First-principles data

Crystal, Symmetry, Case, Theory, Remark, Result
Ga2IBr, #12, -2.4% biaxial strain parallel to (001), r2SCAN+D3(BJ), -, V/N 33.4 Å³/atom
MgPb2S3, #139, -, GGA-PBEsol, -, ΔHf -0.80 eV per atom
InRu4Nb3, #166, -, r2SCAN meta-GGA, -, ΔHf -0.30 eV per atom
InCd2Rh3, #123, -, SevenNet-0 (machine-learned potential), -, modulus of rigidity (Hill average) 39.64 GPa; E_VRH 109.0 GPa; elastic constant C11 170.7 GPa; elastic constant C12 133.7 GPa; elastic constant C13 132.1 GPa; elastic constant C33 170.0 GPa
Pb2ZrCaO6, #216, -, SCAN, -, electron band mass 0.35 m₀
SnIn3Ag8, #160, at the lattice parameters of Cu8In3Sn, optPBE-vdW, -, density of electronic states g(E) within roughly 0.4 eV on either side of the Fermi level 0.253 states/eV per atom
GaB4P5, R3m, -, r2SCAN meta-GGA, -, V/N 13.2 Å³/atom
GaZr5HfSb2, #38, -1% biaxial strain parallel to (001), GGA-PBEsol, -, V/N 20.9 Å³/atom
Bi2GeO5, #36, +2% biaxial strain parallel to (100), r2SCAN meta-GGA, -, electron band mass 0.52 m₀
PtMnO3, #148, -, DFT-LDA, -, calculated VBM–CBM gap 0.60 eV
Ni7Co3, #12, -, EAM (force field), -, V/N 11.0 Å³/atom
Rh2MnY, #123, -, GGA-PBEsol, without LO-TO splitting, highest Γ-point phonon frequency 226 cm^-1